Simulation summary

## fluorinated α-Al2O3(0001) with 5.1 terminal F and 5.1 bridging F per nm², recoil ejection of AlF2 from the surface, 14.82 eV recoil along the outward surface normal applied to AlF2 as a unit, bridging ligands included, 2 Al-O and 2 F-Al surface bonds, Al 1.61 Å beneath the topmost atom, 1.37 nm² supercell, T = 0 K, single MD trajectory
r2SCAN molecular dynamics results
gain in potential energy (at 8.11 fs): 1.82 eV
gain in potential energy (at 16.72 fs): 4.63 eV
gain in potential energy (at 27.32 fs): 7.05 eV
gain in potential energy (at 40.53 fs): 8.63 eV
gain in potential energy (at 54.21 fs): 9.68 eV
gain in potential energy (at 72.61 fs): 10.73 eV

## gas-phase ion-pair formation e⁻ + MnEt(CO)4 → MnEt(CO)3⁻ + CO⁺ + e⁻
B2GP-PLYP-D3(BJ)//ωB97X-D3(BJ) results
remark: not checked against measurements; the double hybrid and the other functionals disagree; spin-contaminated
thermochemical threshold energy at 0 K: 15.18 eV

## Y3Al5O12 garnet, cadmium replacing aluminum, Wyckoff 16a site with 6 O neighbours, mean distance 1.92 Å, chemical potentials set to the elemental phases
HSE06 hybrid DFT results
remark: a lower state may be missing; not checked against measurements
formation energy with Fermi level in mid gap: 6.38 eV
most stable charge with Fermi level in mid gap: -1 e
formation energy with Fermi level at valence band top (charge +1): 7.59 eV
formation energy with Fermi level at valence band top (charge 0): 8.41 eV
formation energy with Fermi level at valence band top (charge -1): 9.53 eV

## cubic Hf1 N1 (Fm-3m, cubic), freestanding 2.25-nm-thick (100)-oriented thin film, number of atomic layers: 10, T: 300 K, transport axis: [001]
PBEsol + non-self-consistent spin-orbit coupling on rescaled r2SCAN geometries results
remark: not checked against measurements
ballistic conductance per width: 27.1 G₀/nm
ballistic conductance per cross-sectional area: 0.936 ×10¹⁵ S/m²
ratio to the bulk's ballistic conductance per area: 0.892
ratio to the bulk's conductivity (at the same constant relaxation time): 0.790

## amorphous-phase Ga2O3, O atom (bonded to 3 Ga; 2.23 Å from the defect) at interstitial H (charge -1; as H on metal; nearest metals Ga at 1.7 Å, Ga at 1.8 Å, Ga at 2.6 Å, Ga at 2.9 Å and Ga at 3.2 Å)
HSE06 on r2SCAN geometries results
remark: such values missed their lab check; a learned potential made the glass; usually not the lowest form at this charge
quadrupole coupling C_Q of ¹⁷O: 5.25 MHz

## gas-phase conversion of SiH2IOCH3 to SiH2(OCH3)2 via protonolysis by CH3OH with release of HI
r2SCAN-D4//ωB97X-D3(BJ) results
remark: the same calculation in ωB97M-V missed its lab check on activation energies
activation enthalpy at 298 K (from separated reactants, singlet path): 31.5 kJ/mol

## orthorhombic Hf1 O2 (Pca21, orthorhombic), tantalum-hydrogen pair (Ta(Hf)–H(i)), charge -3, spin 1/2, about C1 symmetry, nucleus: Hf with 7 O at 2.06 to 2.19 Å, 3.48 Å from the atom with the most spin
DD-PBE0 on HSE06 geometries results
remark: hardly checked against measurements for such a metal; the electron may be partly the host's own; the isotropic part lacks core polarization
isotropic ¹⁷⁷Hf hyperfine coupling a: 14.2 MHz
axial ¹⁷⁷Hf hyperfine coupling b (A∥ = a + 2b): -0.42 MHz

## the transition state of the gas-phase ligand exchange RhF6 + Zn(C2H5)2 → Rh(C2H5)F5 + Zn(C2H5)F, quartet path, step 2 of 2
ωB97X-D3(BJ) results
Rh-F distance (bond that the reaction breaks): 4.63 Å
Rh-F Mayer bond order (bond that the reaction breaks): 0.00
Zn-C distance (bond that the reaction breaks): 2.99 Å
Zn-C Mayer bond order (bond that the reaction breaks): 0.11
Rh-C distance (bond that the reaction forms): 2.95 Å
Rh-C Mayer bond order (bond that the reaction forms): 0.12